First-principles data

- rutile TiO2 with 3 V for Ti and 1 Li for Ti in 16 formula units, lowest arrangement found, stress-free, space group Cm, the ideal rutile cell's axes a ≤ b, single domain at 0 K and fixed strain: LDA (remark: the same calculation in r2SCAN+rVV10 missed its lab check; functionals disagree on whether it's polar; the cell is polar, so this may be a frozen ferroelectric's response; undoped rutile TiO2 comes out much too soft) min. principal dielectric constant (static) 84.7, middle eigenvalue of the static dielectric tensor 157, largest principal component of the total (electronic + ionic) static dielectric tensor 293
- perovskite-structured PbTiO3, (111)-oriented film, 0% biaxial strain, Cm, apc ≤ bpc ≤ cpc, single-domain, 0 K, clamped: PBEsol (remark: the same calculation in r2SCAN+rVV10 missed its lab check; the cell is polar, so this may be a frozen ferroelectric's response) min. principal dielectric constant (static) 31.3, middle eigenvalue of the static dielectric tensor 333, largest principal component of the total (electronic + ionic) static dielectric tensor 483
- anatase-phase TiO2 in which 1 Dy and 1 Ta replace Ti atoms in a cell of 16 formula units, space group P1, lowest-energy configuration sampled, fully relaxed at zero pressure, a ≤ b in the parent anatase frame, single domain, strain held fixed, 0 K: PBEsol (remark: the same calculation in r2SCAN+rVV10 missed its lab check; the cell is polar, so this may be a frozen ferroelectric's response) min. principal dielectric constant (static) 27.2, middle eigenvalue of the static dielectric tensor 57.6, largest principal component of the total (electronic + ionic) static dielectric tensor 66.1
- (111) superlattice composed of the perovskites BaTiO3 and CaTiO3, 2 and 2 cation planes in turn, stress-free, space group R3, pseudocubic axes a ≤ b ≤ c, single domain at 0 K and fixed strain: LDA (remark: the same calculation in r2SCAN+rVV10 missed its lab check; the cell is polar, so this may be a frozen ferroelectric's response) min. principal dielectric constant (static) 63.3, middle eigenvalue of the static dielectric tensor 84.8, largest principal component of the total (electronic + ionic) static dielectric tensor 84.8